Formula; System; Theory; Remark; Energy measured from the polar state [meV per 10-atom cell]
CuGaP₂S₆ (monolayer, CuInP₂S₆-type); antipolar, alternating rows of cells oppositely polarized, at the polar structure's cell; r2SCAN; not checked against measurements; -51
CuAlP₂S₆ (monolayer, CuInP₂S₆-type); PE phase, fixed FE cell; PBEsol; not checked against measurements; 139.04
CuLaP₂Se₆ (monolayer, CuInP₂S₆-type); PE phase, fixed FE cell; HSE06 on r2SCAN+rVV10 geometries; not checked against measurements; 149.71
a CuInP2S6-type monolayer of CuScP2Se6; in a form with no polar shift, on the polar form's lattice; r2SCAN+rVV10; not checked against measurements; 57.91